1. Zn on Si's site near the interface of amorphous SiO2 on amorphous InGaZnO4, 1.1 Å into the amorphous SiO2 from interface 1, at a site bonded to 4 O: TASK (remark: one site in one model; shallow levels aren't counted; includes a wider rearrangement of the stack) stable charge with the Fermi level at the VBM of amorphous InGaZnO4 1 e, stable charge with the Fermi level at the CBM of amorphous InGaZnO4 -2 e
2. S-decorated O vacancy near the interface of amorphous HfO2 on amorphous InGaZnO4, in the amorphous HfO2, 5.7 Å away from interface 1: TASK (remark: one site in one model; shallow levels aren't counted; the passivant doesn't stay bonded at the defect; includes a wider rearrangement of the stack; a more oxidized form may be more stable) stable charge with the Fermi level at the VBM of amorphous InGaZnO4 6 e, stable charge with the Fermi level at the CBM of amorphous InGaZnO4 0.00 e